DFT results

The (20-1) surface of InSb2S4F (C2/m) (ending in 2 S over Sb, from the bulk band edges) was studied in HSE06, where its electron affinity equals 4.2 eV.
The (10-14) surface of RhBO3 (R-3c) (ending in O over RhBO, from the bulk band edges) was studied in HSE06, where its electron affinity equals 4.4 eV.
Within r2SCAN, MnCr2Se4 (110) (No. 12) (top layer Se, then Cr, from the bulk band edges) is found to have an electron affinity of 4.7 eV.
Within HSE06, SrPdWO6 (11-22) (No. 149) (top layer a half-occupied layer of O, then O, a half-occupied layer of O and SrPdW, from the bulk band edges) is found to have an electron affinity of 4.9 eV.
The (100) surface of Ag2S2O7 (P-1) (ending in O over O, O and 2 Ag, from the bulk band edges) was studied in r2SCAN, where its electron affinity equals 4.0 eV.
C7H5LaO7S (100) (No. 2) (top layer H (out of 4 H), then H, O, O, O, C, 3 H (out of 4 H) and LaO, from the bulk band edges) was studied in r2SCAN+rVV10, where its electron affinity equals 3.0 eV.
Ba6Te2Se3S (512) (No. 12) (top layer Ba2TeSe (out of Ba6Te2Se3S), then Ba4TeSe2S (out of Ba6Te2Se3S) and Ba6Te2Se3S, from the bulk band edges) was studied in HSE06, where its electron affinity equals 2.4 eV.
GaAl3As4 (110) (No. 215) (top layer GaAlAs2, then Al2As2, from the bulk band edges) was studied in r2SCAN, where its electron affinity equals 4.0 eV.
Within HSE06, the (013) surface of Ba2La(CO3)3F (P21/m) (ending in F over 4 O, from the bulk band edges) is found to have an electron affinity of 0.6 eV.
Within HSE06, AgMg2GaS4 (110) (No. 121) (top layer S, then 2 Mg, from the bulk band edges) is found to have an electron affinity of 3.5 eV.
Gd5Y3O12 (101) (No. 24) (top layer GdO3, then 2 Gd, from the bulk band edges) was studied in r2SCAN, where its electron affinity equals 0.7 eV.
Within r2SCAN+rVV10, Ba(OH)2·H2O (120) (No. 26) (top layer H, then a half-occupied layer of O2H2, a half-occupied layer of O2H2, O, Ba, H and H, from the bulk band edges) is found to have an electron affinity of 0.8 eV.
Within HSE06, the (11-1) surface of Ba2LaTaO6 (C2/m) (ending in O over LaTaO2, from the bulk band edges) is found to have an electron affinity of 0.8 eV.
NiSb2F8 (001) (No. 15) (top layer F, then F, from the bulk band edges) was studied in HSE06, where its electron affinity equals 2.9 eV.
Within HSE06, ZnBe3Te4 (100) (No. 215) (top layer a half-occupied layer of Be, then 2 Te, from the bulk band edges) is found to have an electron affinity of 2.7 eV.
Within r2SCAN+rVV10, the (10-2) surface of C14H10Li2O6 (P21/c) (ending in H over H and 2 C, from the bulk band edges) is found to have an electron affinity of 4.0 eV.
Within r2SCAN, the (21-30) surface of Pr4NS3Cl3 (P63mc) (ending in Cl (out of SCl) over SCl (out of PrNSCl), half a plane of Pr, half a plane of Pr, SCl, half a plane of Pr, PrN (out of PrNSCl), S (out of SCl) and SCl, from the bulk band edges) (remark: 4f levels left out) is found to have an electron affinity of 2.6 eV.
The (10-1) surface of YScTe3 (P21/m) (ending in Te over Te and Sc, from the bulk band edges) was studied in r2SCAN+rVV10, where its electron affinity equals 4.7 eV.
Ag2AlBO4 (101) (No. 82) (top layer BO, then O, from the bulk band edges) was studied in r2SCAN, where its electron affinity equals 5.7 eV.
ZnIn3AsTe4 (013) (No. 1) (top layer Te, then ZnIn2AsTe, from the bulk band edges) was studied in r2SCAN+rVV10, where its electron affinity equals 4.3 eV.
SrTi4O8 (011) (No. 2) (top layer a half-occupied layer of O, then a half-occupied layer of O and Ti, from the bulk band edges) was studied in r2SCAN+U, where its electron affinity equals 4.3 eV.
Ga2Se3 (110) (No. 109) (top layer a half-occupied layer of Ga2Se2, then Se, from the bulk band edges) was studied in r2SCAN+rVV10, where its electron affinity equals 3.5 eV.
The (110) surface of In7GaP8 (F-43m) (ending in In3GaP4 over P, from the bulk band edges) was studied in r2SCAN+rVV10, where its electron affinity equals 4.4 eV.
Within r2SCAN+rVV10, the (100) surface of NbOI2 (C2) (ending in I over I and Nb2O2, from the bulk band edges) is found to have an electron affinity of 4.4 eV.
Within r2SCAN, Cu3PSe3S (110) (No. 8) (top layer a half-occupied layer of Cu, then Se, from the bulk band edges) is found to have an electron affinity of 4.2 eV.
Within r2SCAN, InF3 (01-12) (No. 167) (top layer a half-occupied layer of F, then F and In, from the bulk band edges) is found to have an electron affinity of 6.3 eV.
Cu3Ga2(SeO3)6 (010) (No. 14) (top layer Cu (out of CuGa2), then 3 O (out of 4 O), SeO, Cu, SeO (out of Se2O), 2 O, a half-occupied layer of O and Se2O, from the bulk band edges) was studied in HSE06, where its electron affinity equals 4.2 eV.
Gd(NO3)(OH)2 (100) (No. 4) (top layer 2 O, then H, from the bulk band edges) was studied in r2SCAN+rVV10, where its electron affinity equals 3.5 eV.
Within r2SCAN+rVV10, ScAs3S6 (100) (No. 11) (top layer As, then 2 S, from the bulk band edges) is found to have an electron affinity of 4.4 eV.
Within HSE06, SrVN2 (100) (No. 14) (top layer Sr, then N, from the bulk band edges) is found to have an electron affinity of 0.3 eV.
Within HSE06, X1 phase Y2SiO5 (010) (top layer O, then Y2O2, from the bulk band edges) is found to have an electron affinity of 1.1 eV.
RuSeS (100) (No. 198) (top layer SeS, then Ru, from the bulk band edges) was studied in HSE06, where its electron affinity equals 4.4 eV.